DFT results

crystal & symmetry & method & result \\
\hline
Mg2FeV3O11 & P-1 & r2SCAN+U & effective electron mass in the c direction 5.3 m_e \\
SrZnOS & P212121 & r2SCAN shifted to the HSE06 gap & direct absorption onset at α = 1 μm⁻¹ 4.01 eV; computed blueshift of the absorption onset from the bandgap 0.04 eV; direct absorption onset at α = 10 μm⁻¹ 4.85 eV; 589 nm absorption coefficient due to k-conserving transitions 0.00 per μm; photovoltaic efficiency limit of a 0.5 μm film from direct optical transitions 0.0 % \\
Zr$_3$CoGe$_3$ & C2/m & r²SCAN & zirconium 4d occupation number per atom 3.1; Zr 4d-band center vs. E$_F$ (occupied states) -2.26 eV; cobalt 3d occupation number per atom 7.9; Co 3d-band center vs. E$_F$ (occupied states) -1.84 eV; germanium 4s occupation number per atom 1.3; Ge 4s-band center vs. E$_F$ (occupied states) -9.33 eV \\
AcMgReO$_6$ & P312 & r²SCAN & basal-plane hole effective mass 4.7 m_e; hole effective mass along the c axis 1.9 m_e \\
Th$_2$Se$_3$ & Pnma & r2SCAN+rVV10 & total spin moment M$_{spin}$ with spin–orbit coupling (SOC) 0.25 μB per formula unit \\
Ca$_2$YInO & P4/mmm & r²SCAN & average volume per atom 22.3 Å³ per atom \\
La$_4$BBr$_5$ & C2/m & r2SCAN+rVV10 & computed E$_g$ 0.00 eV \\
LaNiZn & C2/m & r²SCAN & magnitude of the Ni quadrupole coupling constant 24.1 MHz; highest NQR transition frequency for Ni 12.6 MHz; Zn-site V$_{zz}$ 3.94 ×10²¹ V/m²; asymmetry parameter η of the Zn EFG tensor 0.39; magnitude of the Zn quadrupole coupling constant 11.6 MHz; highest NQR transition frequency for Zn 3.39 MHz \\